First-principles data

We ran ωB97M-V//PBE0-D3(BJ) on the gas-phase reaction Sb(NHtBu)3 → Sb(NHtBu)2 + NHtBu (remark: not checked against measurements) and found that its bond dissociation enthalpy (BDE) at 298 K is 259.0 kJ/mol, its reaction Gibbs energy, Δ$_r$G, at T = 298 K and p = 1 bar is 198 kJ/mol, its reaction Gibbs energy, Δ$_r$G, at T = 500 K and p = 1 bar is 154 kJ/mol and its reaction Gibbs energy, Δ$_r$G, at T = 700 K and p = 1 bar is 110 kJ/mol.
We ran optB88-vdW//rev-vdW-DF2 on CH3 adsorbed on Mo(321) precovered with 5.4 C per nm² (1.11 nm² cell) (remark: the same calculation in rev-vdW-DF2 missed its lab check on clean surfaces; the surface itself rearranges; the layer rearranges into a lower form than its reference) and found that its adsorption energy ΔE$_{ads}$ (exothermic negative) is -3.02 eV and its shift in adsorption energy vs. the clean surface (positive if weaker) is -0.27 eV.
When the etch step (*O)SiF3 + COF2(g) → *OCOF + SiF4(g) (COF2 breaking the last Si-O back bond; once the site has reacted with 2 HF) on amorphous SiO$_2$ slab terminated with OH at an areal density of 4.1 nm⁻² (scission of the 1.60 Å bond at the Si with starting bonds Si-F 1.56, 1.57, 1.57 Å and Si-O 1.60 Å, in-plane cell area 1.45 nm²) is calculated with HSE06-D3(BJ)//r²SCAN+rVV10 with a CCSD(T) cluster correction (remark: not checked against measurements; one patch of a glass that a learned potential made; one site of one small amorphous model; the surface is metastable, as it has a lower form), the reactant adsorption energy (negative if bound) is -0.40 eV, the reaction energy from separated reactants to separated products is -0.18 eV and the energy of reaction from infinitely separated reactants to surface-bound products prior to desorption is -0.46 eV.
When MoF6 adsorbed on disordered RuO2 layer on Ru(0001), with 3.8 OH per nm² (a model of ruthenium's native oxide) (1.57 nm² cell, gas at 10 Pa) is calculated with transition-state theory on rev-vdW-DF2//r²SCAN+rVV10 (remark: not checked against measurements; a structure isn't fully relaxed; its electronic state is in doubt; one patch of a glass that a learned potential made; the reference surface relaxed to a lower form), the log10 θ$_{eq}$ of the intact molecule at 250 °C, neglecting reactions is -2.8.
We ran r²SCAN + T-matrix and Boltzmann transport on Y at the Si position (YSi) in zinc-blende Ge$_{0.5}$Si$_{0.5}$ (F$\bar{4}$3m, No. 216) (ordered approximant, charge state q = +1, with Y off-centering, 1 x 10^20 defects per cm³, electron–phonon scattering not included) (remark: this method missed its lab check on dopants that give free carriers; rough, as its electronic state depends on the k-points; the real, disordered material conducts heat much less well; sensitive to a small gap between the defect's levels) and found that its κ$_{lat}$(200 K) is 40.4 W/mK, its κ$_{lat}$(400 K) is 25.1 W/mK and its κ$_{lat}$(600 K) is 19.8 W/mK.
When an anatase TiO$_2$/ZrO$_2$ (001) superlattice (1 and 1 cation planes in turn, stress-free, space group C2, the ideal anatase cell's axes a ≤ b) is calculated with LDA (remark: the same calculation in PBEsol on the r2SCAN+rVV10 structure missed its lab check), the electronic contribution to the permittivity along a is 5.51, the bb component of the electronic dielectric tensor is 5.51 and the electronic (ion-clamped) permittivity along c is 5.06.
We ran harmonic transition-state theory on optB88-vdW//rev-vdW-DF2 on the formation of Al(N(CH$_3$)$_2$)I* and I* from Al(N(CH$_3$)$_2$)I2* on the Al$_3$Ti(110) surface terminated by aluminum (remark: the same calculation in rev-vdW-DF2 missed its lab check on barriers) and found that its log10 of the rate constant of the forward reaction in s⁻¹ at 200 °C is 11.7, its log10 of the rate constant of the forward reaction in s⁻¹ at 300 °C is 11.8, its log10 of the rate constant of the forward reaction in s⁻¹ at 400 °C is 11.9, its log10 of the reverse rate coefficient in s⁻¹ per surface site at 300 °C, for unit coverages of the reacting species is 11.7 and its log10 of the reactive sticking coefficient at 300 °C is 0.0.
We ran r²SCAN with HSE06 band edges on Sb at the Te position (SbTe) in alpha-tellurium dioxide (P4$_1$2$_1$2, No. 92) (atoms exchanged with reservoirs of the pure elements) (remark: not checked against measurements) and found that its energy of defect formation with the Fermi level at the gap centre is -0.70 eV and its ground-state defect charge for E$_F$ − E$_V$ = E$_g$/2 is -1 e.
We ran HSE06 on r²SCAN geometries on a Ga atom (bonded to 4 O at 1.78 to 1.91 Å) in underdense amorphous InGaZnO$_4$ of density 4.75 g/cm³ (pristine, quenched model 7) (remark: such values missed their lab check; a learned potential made the glass; the sign means little, as η is near 1) and found that its ⁷¹Ga C_Q is 21.0 MHz.
When C at the N position (CN) in hexagonal boron nitride (at the measured lattice, charge 0, spin 1/2, about D3h symmetry, nucleus: B with 3 N at 1.45 Å, 3.32 Å from the atom with the most spin, mean of 2 alike) is calculated with PBEsol on HSE06 geometries, the a$_{iso}$(¹¹B) is 0.33 MHz, the dipolar hyperfine coupling T of ¹¹B (A∥ = a$_{iso}$ + 2T) is 0.56 MHz, the nuclear quadrupole coupling constant of ¹¹B is 3.46 MHz and the net spin within the atom's Voronoi cell is 0.005 electrons.
We ran optB88-vdW//rev-vdW-DF2 on CHCHCHCHCHCHCC adsorbed on Cu(111) (remark: the same calculation in rev-vdW-DF2 missed its lab check) and found that its reaction energy of formation from gaseous CH$_4$ and gaseous H$_2$ is 11.15 eV.
When an isolated pair of neutral Xe and Ta atoms (lowest electronic state found, spin-unrestricted) is calculated with scalar-relativistic MP2 (remark: unlike r2SCAN's), the net number of unpaired electrons at 1.8 Å is 3, the net number of unpaired electrons at 2 Å is 3, the net number of unpaired electrons at 2.2 Å is 3, the net number of unpaired electrons at 2.4 Å is 3, the net number of unpaired electrons at 2.6 Å is 3 and the net number of unpaired electrons at 2.8 Å is 3.